DFT results

orthorhombic Al1 B3 P4 [Imm2] by PBE+D3(BJ) → volume 16.8 Å³/atom